First-principles data

At the vdW-DF3-opt2 level, InB2N2P (P3m1) shows a ΔH_f of 0.09 eV per atom.

According to MACE-MPA-0 (machine-learned potential), TaW4Mo (Cmm2) has a ΔH_f of -0.04 eV per atom.

At the PBEsol+D3 level, Cu2AlInSeSTe2 (P1) (remark: doubtful: it includes the strain energy of another functional's geometry) shows a ΔH_f of -0.39 eV per atom.

According to DFT-HSE06, Cu6PtCo5 (P-62m) (remark: doubtful) has a ΔH_f of -0.05 eV per atom.

At the DFT (LDA) level, BeCaPH (P3m1) shows a ΔH_f of -0.90 eV per atom.

At the DFT (LDA) level, In2AlP3 (P6_322) shows a ΔH_f of -0.06 eV per atom.

According to optB88-vdW, ZnHgMg4Te6 (P3m1) (remark: doubtful: it includes the strain energy of another functional's geometry) has a ΔH_f of -0.70 eV per atom.

At the DFT-PBEsol level, Ba3Hg2Cd2As4 (P-3m1) shows a ΔH_f of -0.67 eV per atom.

According to MACE-MPA-0+D3(BJ) (machine-learned potential), ThNI (thorium nitride iodide) (P4/nmm) has a ΔH_f of -2.05 eV per atom.

At the DFT-PBEsol level, Zr2HfGeO8 (P2/m) shows a ΔH_f of -3.06 eV per atom.

According to MACE-MPA-0 (machine-learned potential), SrFeN (P4/nmm) (remark: doubtful: it relaxed to a cell whose proportions differ from the given one's by over 8%) has a ΔH_f of -0.24 eV per atom.

According to DFT (LDA), AlIrRuHf (F-43m) has a ΔH_f of -0.92 eV per atom.

According to RPA@r2SCAN, ZrNi3Si2 (P6/mmm) (remark: doubtful: it includes the strain energy of another functional's geometry) has a ΔH_f of -0.59 eV per atom.

At the DFT-PBEsol level, CdAu2SiSeS2Te (Cm) (remark: doubtful: it relaxed to a cell whose proportions differ from the given one's by over 8%) shows a ΔH_f of -0.22 eV per atom.

According to DFT (LDA), Mg6GeO8 (Fm-3m) (remark: doubtful: it includes the strain energy of another functional's geometry) has a ΔH_f of -2.94 eV per atom.

At the vdW-DF-cx level, ReBa2AgO6 (Fm-3m) shows a ΔH_f of -2.27 eV per atom.

According to r2SCAN+D3(BJ), CsLuTe2 (R-3m) (remark: doubtful: it includes the strain energy of another functional's geometry) has a ΔH_f of -1.58 eV per atom.

According to SG4, CaMgZn2Cd (I-4m2) has a ΔH_f of -0.17 eV per atom.

At the SevenNet-l3i5 (machine-learned potential) level, NaRb5C2O6F2 (Pm) shows a ΔH_f of -1.96 eV per atom.

According to DFT-PBEsol, Ti2MoSb (P4/mmm) has a ΔH_f of -0.37 eV per atom.

According to r2SCAN+rVV10, InCoCu2Sn8 (I4/mmm) has a ΔH_f of 0.12 eV per atom.

At the DFT-PBEsol level, Cs3Ag2I (P4/mmm) shows a ΔH_f of -0.43 eV per atom.

At the r2SCAN+SOC level, ZnCd3Se2Te2 (R3m) shows a ΔH_f of -0.64 eV per atom.

According to DFT-r2SCAN, BaSrAg2Sb2 (P-3m1) has a ΔH_f of -0.91 eV per atom.

According to DFT (LDA), Pb3TeO4I2 (Amm2) (remark: doubtful: it includes the strain energy of another functional's geometry) has a ΔH_f of -1.37 eV per atom.

At the MS-B86bl level, NiRuCa2Ge2 (P-4m2) shows a ΔH_f of -0.51 eV per atom.

At the DFT-HSE06 level, Ru3NbTaTi (P3m1) shows a ΔH_f of -0.59 eV per atom.

At the SevenNet-l3i5 (machine-learned potential) level, BiPbO2F (P2_1/m) shows a ΔH_f of -1.58 eV per atom.

At the DFT-r2SCAN level, Fr2Cd2BrCl5 (Amm2) shows a ΔH_f of -1.74 eV per atom.

According to DFT (LDA), GaCd2AgO4 (Pmn2_1) (remark: doubtful: it includes the strain energy of another functional's geometry) has a ΔH_f of -1.30 eV per atom.

At the MACE-MPA-0 (machine-learned potential) level, ZrAlSiN (P6_3mc) (remark: doubtful: it relaxed to a cell whose proportions differ from the given one's by over 8%) shows a ΔH_f of -0.34 eV per atom.

According to DFT-PBEsol, BiCo2Zr2Sb (P-4m2) ((1+1) SL) has a ΔH_f of -0.66 eV per atom.